DFT results

Al_As in a sheet of SnAs (1/18 substitution) was studied in HSE06 hybrid DFT, where its a-axis length equals 4.075 Å, its vertical distance between the top and bottom atoms equals 5.305 Å, its average of the 3 shortest interatomic distances from the doping site equals 2.585 Å and its relative variation of the area per atom equals 1.692 %.

Ga_B in tetragonal BaIr2BP [I4mm, tetragonal] (1/5 substitution) was studied in r2SCAN meta-GGA, where its a-axis length equals 3.978 Å, its c-axis lattice parameter equals 12.11 Å, its average of the 4 shortest interatomic distances from the doping site equals 2.493 Å and its ΔV_atom/V_atom equals 2.377 %.

Bi_Te (site 3 of 3) in trigonal Hf3ZrS5Te3 [P3m1, trigonal] (1/12 substitution) was studied in r²SCAN+D3(BJ), where its a-axis length equals 3.740 Å, its c-axis lattice parameter equals 25.17 Å, its average of the 3 shortest interatomic distances from the doping site equals 3.073 Å and its ΔV_atom/V_atom equals -0.095 %.

P substituting for S (next to 1 Cu, 1 Hf and 2 Sc) in ScCuHfS4 [Imma] (1 in 16) was studied in r2SCAN meta-GGA, where its a-axis length equals 7.341 Å, its lattice constant b equals 7.330 Å, its c-axis lattice parameter equals 10.45 Å, its average of the 4 shortest interatomic distances from the doping site equals 2.484 Å and its ΔV_atom/V_atom equals 0.206 %.

N_O (site 2 of 2) in triclinic TaV2MoO6 [P1, triclinic] (1/18 substitution) was studied in r2SCAN meta-GGA (remark: doubtful), where its a-axis length equals 5.107 Å, its lattice constant b equals 5.111 Å, its c-axis lattice parameter equals 5.679 Å, its average of the 4 shortest interatomic distances from the doping site equals 2.017 Å and its ΔV_atom/V_atom equals -0.320 %.

Within DFT (PBEsol), Nb_Ti in cubic TiMoCoAl [F-43m, cubic] (12.5% Nb substitution) is found to have an a-axis length of 6.077 Å, an average of the 8 shortest interatomic distances from the doping site of 2.644 Å and a ΔV_atom/V_atom of 0.364 %.

Al_Fe in tetragonal CaMnFeSi2 [I-4m2, tetragonal] (1/5 substitution) was studied in r2SCAN meta-GGA, where its a-axis length equals 3.945 Å, its c-axis lattice parameter equals 10.54 Å, its average of the 4 shortest interatomic distances from the doping site equals 2.503 Å and its ΔV_atom/V_atom equals 3.834 %.

Within r2SCAN meta-GGA, C_N (site 3 of 6) in trigonal Zr2TiNb3N6 [P3m1, trigonal] (1/24 substitution) is found to have an a-axis length of 3.039 Å, a c-axis lattice parameter of 16.42 Å, an average of the 6 shortest interatomic distances from the doping site of 2.236 Å and a ΔV_atom/V_atom of 0.273 %.

Al_Ga in cubic Ta4GaTe4Se4 [F-43m, cubic] (1/4 substitution) was studied in r2SCAN meta-GGA, where its a-axis length equals 10.96 Å, its average of the 4 shortest interatomic distances from the doping site equals 2.581 Å and its ΔV_atom/V_atom equals 0.122 %.

Ca_La in hexagonal LaRh3Ga2 [P6/mmm, hexagonal] (1/6 substitution) was studied in r2SCAN meta-GGA, where its a-axis length equals 5.636 Å, its c-axis lattice parameter equals 3.800 Å, its average of the 20 shortest interatomic distances from the doping site equals 3.381 Å and its ΔV_atom/V_atom equals -0.371 %.

Within r2SCAN meta-GGA, trigonal ScTiIr [P31m, trigonal] is found to have an a-axis length of 6.552 Å and a c-axis lattice parameter of 4.378 Å.

Bi_Te in hexagonal Ga2TeSe [P6_3mc, hexagonal] (1-in-8 doping, with +0.8% equibiaxial strain parallel to (0001)) was studied in rev-vdW-DF2, where its a-axis length equals 3.987 Å, its c-axis lattice parameter equals 16.32 Å, its average of the 3 shortest interatomic distances from the doping site equals 2.716 Å and its ΔV_atom/V_atom equals -0.288 %.

Within r²SCAN+D3(BJ), Se_S (site 1 of 4) in triclinic WSnS2Te2 [P1, triclinic] (1/8 substitution) is found to have an a-axis length of 3.603 Å, a lattice constant b of 6.368 Å, a c-axis lattice parameter of 13.48 Å, an average of the 3 shortest interatomic distances from the doping site of 2.662 Å and a ΔV_atom/V_atom of 0.886 %.

Within HSE06 hybrid DFT, Ag2GeSeTe2 [Cmc21] is found to have an a-axis length of 13.32 Å, a lattice constant b of 7.581 Å, a c-axis lattice parameter of 7.017 Å, a ρ_calc of 5.834 g/cc, an average nearest-neighbor distance of 2.561 Å and a mean interatomic distance between germanium and its 4 nearest neighbouring atoms of 2.515 Å.

Ta_Pd in face-centered cubic Pd (6.25% Ta substitution) was studied in r2SCAN meta-GGA, where its a-axis length equals 3.914 Å, its average of the 12 shortest interatomic distances from the doping site equals 2.738 Å and its ΔV_atom/V_atom equals 0.444 %.

Within r2SCAN meta-GGA, orthorhombic Ti3V [Cmcm, orthorhombic] is found to have an a-axis length of 7.137 Å, a lattice constant b of 8.504 Å, a c-axis lattice parameter of 4.281 Å, a ρ_calc of 4.973 g/cc, an average nearest-neighbor distance of 2.694 Å and a shortest interatomic distance of 2.676 Å.